When potassium silver oxide (KAgO$_{2}$) [Cmcm, #63] is calculated with AFQMC on cohesion (with the RPA's size correction), the AFQMC atomization energy per atom is 2.99 eV per atom and the fraction of the cohesive energy due to electron correlation is 76 %.
When HgIF [P4/nmm] is calculated with r2SCAN+D3, the magnetic moment per atom is 0.00 μB per atom.
When magnesium aluminum hydride (MgAl$_{2}$H$_{8}$) [P$\bar{3}$m1, #164] is calculated with r2SCAN+rVV10, the crystallographic density D$_{x}$ is 1.07 g/cm³, the energy relative to the most stable decomposition products is 56 meV atom⁻¹ and the cohesive energy is 2.62 eV per atom. As measured, MgAl2H8 (P-3m1) has a density of 1.1 g/cm³.
We ran r2SCAN on K2Nb2MoO9 [P-1] and found that its mean atomic volume is 13.1 Å³ per atom.
We ran PBE on K2CuAs [Cmcm] and found that its magnetic moment per atom is 0.00 μB per atom.
We ran r2SCAN on rubidium thallium sulfide (RbTlS) [P6$_{3}$/mmc, #194] and found that its mean atomic volume is 30.4 Å³ per atom.
We ran r2SCAN+rVV10 on AuInO2 [P63/mmc] and found that its crystallographic density D$_{x}$ is 9.80 g/cm³, its energy relative to the most stable decomposition products is 32 meV atom⁻¹ and its cohesive energy is 4.24 eV per atom.
We ran r2SCAN+U+rVV10 on VSCl$_{3}$ [P2/c, #13] and found that its largest site-resolved magnetic moment is 1.10 μ_B, its net magnetization is 0.00 T and its min(E$_{non}$-FM) − E$_{FM}$ is -45 meV per magnetic atom.
We ran r2SCAN+U on KNiPO4 [Pna21] and found that its crystallographic density D$_{x}$ is 3.29 g/cm³ and its energy relative to the most stable decomposition products is 52 meV atom⁻¹.
When Sn [C2221] is calculated with r2SCAN, the magnetic moment per atom is 0.00 μB per atom.
We ran r2SCAN on hafnium chromium silicide (HfCrSi) [Pnma, #62] and found that its bulk modulus is 134 GPa.
We ran HSE06 on Rb2PdH2 [I4/mmm] and found that its mean atomic volume is 24.4 Å³ per atom.
We ran r2SCAN on scandium osmium carbide (ScOs$_{2}$C$_{2}$) [P$\bar{3}$m1, #164] (spin polarisation off) and found that its bulk modulus is 231 GPa.
When CuZn2AlTe4 [I-42m] is calculated with r2SCAN+rVV10, the crystallographic density D$_{x}$ is 5.51 g/cm³, the energy relative to the most stable decomposition products is 0 meV atom⁻¹ and the cohesive energy is 3.12 eV per atom.
We ran r2SCAN+U on rubidium cobalt oxide (RbCoO$_{2}$) [Pca2$_{1}$, #29] and found that its crystallographic density D$_{x}$ is 4.37 g/cm³ and its energy relative to the most stable decomposition products is 35 meV atom⁻¹. Experiment gives RbCoO2 (orthorhombic, Pbca) a density of 4.46 g/cm³ (powder, directly measured, not X-ray density).
When Li$_{2}$Si$_{2}$Se$_{5}$ [P2$_{1}$, #4] is calculated with HSE06, the calculated direct band gap is 3.25 eV.